DFT results

underdense amorphous InGaZnO4 of density 5.53 g/cm³, In atom (bonded to 5 O; 3.92 Å from the defect) at an O vacancy holding one H (charge +1; as H on metal; the missing O was bonded to 3 In and 1 Zn; nearest metals In at 1.8 Å, In at 2.5 Å, In at 2.8 Å, In at 2.9 Å and Zn at 3.0 Å) by LAK on r²SCAN geometries (remark: such values missed their lab check, which had only other elements; a learned potential made the glass) → quadrupole coupling C_Q of ¹¹⁵In 179 MHz